According to r²SCAN, BaLu2O4 (Pnma) has a main Raman peak position of 293 cm⁻¹, an area % of the strongest Raman peak of 13, a Raman scattering efficiency of the most intense mode of 22 ×10⁻⁹ per cm per sr, a combined scattering efficiency of all Raman-active modes of 170 ×10⁻⁹ per cm per sr and an average electronic dielectric constant of 4.10.

At the r2SCAN+rVV10 and r2SCAN level, MgZnTe2 (Pmc21) shows a main Raman peak position of 74 cm⁻¹, an area % of the strongest Raman peak of 34, a Raman scattering efficiency of the most intense mode of 42 ×10⁻⁹ per cm per sr, a combined scattering efficiency of all Raman-active modes of 120 ×10⁻⁹ per cm per sr and an average electronic dielectric constant of 6.17.

At the r2SCAN+rVV10 and r2SCAN level, Pb9TiO11 (P4) shows a main Raman peak position of 145 cm⁻¹, an area % of the strongest Raman peak of 44, a Raman scattering efficiency of the most intense mode of 1300 ×10⁻⁹ per cm per sr, a combined scattering efficiency of all Raman-active modes of 2900 ×10⁻⁹ per cm per sr and an average electronic dielectric constant of 6.16.

At the r²SCAN level, AgBF4 (Pnma) shows a main Raman peak position of 776 cm⁻¹, an area % of the strongest Raman peak of 52, a Raman scattering efficiency of the most intense mode of 15 ×10⁻⁹ per cm per sr, a combined scattering efficiency of all Raman-active modes of 30 ×10⁻⁹ per cm per sr and an average electronic dielectric constant of 2.25.

According to r²SCAN, half-Heusler TiPdSn (F-43m) has a main Raman peak position of 218 cm⁻¹, an area % of the strongest Raman peak of 71, a Raman scattering efficiency of the most intense mode of 18000 ×10⁻⁹ per cm per sr, a combined scattering efficiency of all Raman-active modes of 25000 ×10⁻⁹ per cm per sr and an average electronic dielectric constant of 21.70.

According to r²SCAN, Ag2InBS4 (I-4) has a main Raman peak position of 289 cm⁻¹, an area % of the strongest Raman peak of 44, a Raman scattering efficiency of the most intense mode of 3200 ×10⁻⁹ per cm per sr, a combined scattering efficiency of all Raman-active modes of 7100 ×10⁻⁹ per cm per sr and an average electronic dielectric constant of 6.83.

At the r²SCAN level, PtAsP (P2_13) shows a main Raman peak position of 232 cm⁻¹, an area % of the strongest Raman peak of 34, a Raman scattering efficiency of the most intense mode of 6900 ×10⁻⁹ per cm per sr, a combined scattering efficiency of all Raman-active modes of 20000 ×10⁻⁹ per cm per sr and an average electronic dielectric constant of 19.79.

At the r²SCAN level, Li3TaO4 (Pmn21) shows a main Raman peak position of 840 cm⁻¹, an area % of the strongest Raman peak of 35, a Raman scattering efficiency of the most intense mode of 59 ×10⁻⁹ per cm per sr, a combined scattering efficiency of all Raman-active modes of 170 ×10⁻⁹ per cm per sr and an average electronic dielectric constant of 2.98.

According to r2SCAN+rVV10 and r2SCAN, Sr4OCl6 (P6_3mc) has a main Raman peak position of 393 cm⁻¹, an area % of the strongest Raman peak of 14, a Raman scattering efficiency of the most intense mode of 10 ×10⁻⁹ per cm per sr, a combined scattering efficiency of all Raman-active modes of 70 ×10⁻⁹ per cm per sr and an average electronic dielectric constant of 2.95.

According to r²SCAN, wurtz-stannite Li2CdGeO4 has a main Raman peak position of 745 cm⁻¹, an area % of the strongest Raman peak of 17, a Raman scattering efficiency of the most intense mode of 48 ×10⁻⁹ per cm per sr, a combined scattering efficiency of all Raman-active modes of 280 ×10⁻⁹ per cm per sr and an average electronic dielectric constant of 3.29.

At the r²SCAN level, perrierite-type Sr4Ti5Si4O22 (C2/m) shows a main Raman peak position of 268 cm⁻¹, an area % of the strongest Raman peak of 13, a Raman scattering efficiency of the most intense mode of 130 ×10⁻⁹ per cm per sr, a combined scattering efficiency of all Raman-active modes of 1000 ×10⁻⁹ per cm per sr and an average electronic dielectric constant of 3.99.

At the r2SCAN+rVV10 and r2SCAN level, CdSbP (C2) shows a main Raman peak position of 170 cm⁻¹, an area % of the strongest Raman peak of 65, a Raman scattering efficiency of the most intense mode of 310000 ×10⁻⁹ per cm per sr, a combined scattering efficiency of all Raman-active modes of 480000 ×10⁻⁹ per cm per sr and an average electronic dielectric constant of 15.68.

According to r²SCAN, BaZn3ScGaO7 (P63mc) has a main Raman peak position of 659 cm⁻¹, an area % of the strongest Raman peak of 20, a Raman scattering efficiency of the most intense mode of 36 ×10⁻⁹ per cm per sr, a combined scattering efficiency of all Raman-active modes of 180 ×10⁻⁹ per cm per sr and an average electronic dielectric constant of 3.93.

At the r2SCAN+rVV10 and r2SCAN level, Rb2CuTaSe4 (Fddd) shows a main Raman peak position of 261 cm⁻¹, an area % of the strongest Raman peak of 41, a Raman scattering efficiency of the most intense mode of 940 ×10⁻⁹ per cm per sr, a combined scattering efficiency of all Raman-active modes of 2300 ×10⁻⁹ per cm per sr and an average electronic dielectric constant of 4.50.

According to r²SCAN, 27H-SiC has a main Raman peak position of 789 cm⁻¹, an area % of the strongest Raman peak of 32, a Raman scattering efficiency of the most intense mode of 49 ×10⁻⁹ per cm per sr, a combined scattering efficiency of all Raman-active modes of 150 ×10⁻⁹ per cm per sr and an average electronic dielectric constant of 6.61. Experiment gives SiC (phase not stated) an electronic permittivity of 6.7 (table mostly at 300 K).

At the r2SCAN+rVV10 and r2SCAN level, TlAgTeO3 (Iba2) shows a main Raman peak position of 727 cm⁻¹, an area % of the strongest Raman peak of 35, a Raman scattering efficiency of the most intense mode of 1200 ×10⁻⁹ per cm per sr, a combined scattering efficiency of all Raman-active modes of 3400 ×10⁻⁹ per cm per sr and an average electronic dielectric constant of 5.41.